crystal, space group, theory, static permittivity that screens a point charge
NaLuO2, C2, r2SCAN meta-GGA, 15.5
zircon (ZrSiO₄), -, r2SCAN meta-GGA, 12.4
Sr₂OI₂, Ibam, r2SCAN meta-GGA, 9.9
RaBa3O4, I-43m, r2SCAN meta-GGA, 67.6
Sr4Ti3GeO12, Im-3m, r2SCAN meta-GGA, 146.4
AcAl11GeO17N2, Cmc21, DFT (PBEsol), 12.2
Ag₂S, Cmcm, r²SCAN+rVV10, 16.8